First-principles data

Q: What does RPBE//rev-vdW-DF2 give for the reaction Nb(CH3O)5(g) + 2 SiH4(g) → NbSi2(s) + 5 CO(g) + 23/2 H2(g) (remark: this method missed its lab check, putting depositions too far uphill)?
A: The ΔE<sub>elec</sub> of reaction is 8.23 eV, the reaction free energy at 200 °C with each gas at 1 bar is -1.81 eV, the reaction free energy at 300 °C with each gas at 1 bar is -3.50 eV and the reaction free energy at 400 °C with each gas at 1 bar is -5.20 eV.

Task: estimate the RPBE//rev-vdW-DF2 result for the reaction Pt(CH3)2(cod)(g) + 2 SiH2Cl2(g) → PtSi(s) + CH2CHCCH(g) + SiCl2(g) + 2 C2H2(g) + 3 H2(g) + 2 CH3(g) + 2 HCl(g) (cod: 1,5-cyclooctadiene) (remark: this method missed its lab check, putting depositions too far uphill).
Answer: ΔE<sub>elec</sub> of reaction 11.16 eV, reaction free energy at 200 °C with each gas at 1 bar 4.18 eV, reaction free energy at 300 °C with each gas at 1 bar 2.95 eV and reaction free energy at 400 °C with each gas at 1 bar 1.70 eV

Task: estimate the optB88-vdW//rev-vdW-DF2 result for the reaction 16 TiAl(s) + Al(CH3)3(g) → 17/2 TiAl2(s) + 9/2 TiH2(s) + 3 TiC(s) (remark: this method missed its lab check, putting depositions too far uphill).
Answer: ΔE<sub>elec</sub> of reaction -9.55 eV, reaction free energy at 200 °C with each gas at 1 bar -8.13 eV, reaction free energy at 300 °C with each gas at 1 bar -7.73 eV and reaction free energy at 400 °C with each gas at 1 bar -7.33 eV

Task: estimate the optB88-vdW//rev-vdW-DF2 result for the reaction Rh(acac)(cod)(g) → Rh(s) + 29/4 C(s) + CO2(g) + 19/4 CH4(g) (acac: acetylacetonate, cod: 1,5-cyclooctadiene) (remark: this method missed its lab check, putting depositions too far uphill).
Answer: ΔE<sub>elec</sub> of reaction -4.48 eV, reaction free energy at 200 °C with each gas at 1 bar -7.93 eV, reaction free energy at 300 °C with each gas at 1 bar -8.57 eV and reaction free energy at 400 °C with each gas at 1 bar -9.19 eV